DFT results

As replacing Sn (site 3 of 3) in rhombohedral ordered Sn0.25Si0.75 (No. 146) (substituted fraction x = 1/6) was studied in DFT (PBE), where its substitution energy equals 0.12 eV.
trigonal ordered PtS0.5Se1.5 (No. 156) was studied in GFN1-xTB (tight binding), where its average DOS within approximately ±0.4 eV of the Fermi level equals 0.315 states/eV per atom.
Zn replacing Ni (site 1 of 3) in trigonal Co2PdNi3 (No. 156) (8.33% Zn-doped, under -3% (0001) epitaxial strain) was studied in DFT (PBEsol), where its unit cell dimension a equals 2.449 angstrom, its cell parameter along the c axis equals 12.49 angstrom, its average distance from the dopant site to its 12 nearest neighbors equals 2.515 angstrom and its relative change in mean atomic volume equals 0.505 %.
Within DFT (PBE), N replacing O (site 3 of 3) in monoclinic TiSi2O6 (No. 5) (substituted fraction x = 1/24) is found to have a unit cell dimension a of 9.485 angstrom, a unit-cell parameter b of 5.062 angstrom, a cell parameter along the c axis of 5.799 angstrom, an average distance from the dopant site to its 2 nearest neighbors of 1.799 angstrom and a relative change in mean atomic volume of 0.880 %.
A two-dimensional structure of monoclinic ordered Hf0.5Zr0.5S1.25Se0.75 (No. 8) (number of layers: 2) was studied in PBE+D3(BJ), where its hole effective mass (harmonic mean over directions) equals 0.200 mₑ.
monoclinic ordered Ta0.4Nb0.6N(1 0 0) (No. 5) (20.7 Å thick) was studied in TPSS, where its work function equals 3.04 eV.
Within PBE+rVV10L, the (100) surface of MnP-type PtGe (Pnma) (8.7 Å film) is found to have a work function of 4.87 eV.
Within r2SCAN meta-GGA, a two-dimensional structure of ordered Sn0.5Ge0.5STe0.5Se0.5 is found to have an average DOS within approximately ±0.4 eV of the Fermi level of 0.204 states/eV per atom.
Within HSE06@PBE, the neutral O vacancy in a sheet of CaH2O2 (supercell of 35 atoms) (remark: doubtful) is found to have an electron affinity (EA) of 1.21 eV.
N replacing O (next to 1 Si) in tetragonal ordered HfGe0.5Si0.5O4 (No. 119) (N doping level: 3.12%) was studied in vdW-DF, where its total magnetization of the cell equals 1 μ_B and its maximum spin magnetic moment on a single atom equals 0.805 μ_B.
Within DFT (PBEsol), monoclinic PdPt2Co3O6(0 1 0) (No. 12) (4.2 Å thick) is found to have an average DOS within approximately ±0.2 eV of the Fermi level of 0.898 states/eV per atom, a DOS spin polarization near EF of -29.58 % and a maximum spin magnetic moment on a single atom of 1.529 μ_B.
Within DFT (PBEsol), triclinic Ga3PN2 (No. 2) is found to have a calculated VBM–CBM gap of 0.52 eV.
rhombohedral TiSiC2 (No. 160) was studied in SevenNet-l3i5 (machine-learned potential), where its mean atomic volume equals 12.0 Å3/atom.
phenacite-type trigermanium tetranitride(0001) (7.7 Å thick) was studied in DFT-LDA, where its E_surf equals 2.44 J m⁻².
Within AM05, cubic ordered AlSb0.75As0.25 (No. 215) is found to have a calculated largest Eg near the Fermi energy of 0.790 eV and a calculated gap between the highest occupied and lowest unoccupied levels of 0.790 eV.
A neutral Se interstitial in SeS2 (C2) (24-atom cell, Se-rich) was studied in PBE+D3(BJ), where its defect formation enthalpy ΔHf equals 1.03 eV.